DFT results

Within HSE06, a neutral Rb interstitial in AgPdRb2F6 [I4/mmm, no. 139] (30-atom simulation cell) is found to have a near-Fermi-level density of states (DOS, window half-width ≈ 0.4 eV) of 0.096 states/eV per atom.

Cu2Ni3Co [Pmn21, no. 31] was studied in PBEsol, where its near-Fermi-level density of states (DOS, window half-width ≈ 0.4 eV) equals 1.180 states/eV per atom, its near-EF spin polarization equals -56.27 %, its Hill-averaged shear modulus GH equals 78.20 GPa, its E_Hill equals 208.4 GPa, its maximum site-projected spin moment equals 1.701 μ_B and its polycrystalline Poisson's ratio ν (Hill average) equals 0.332.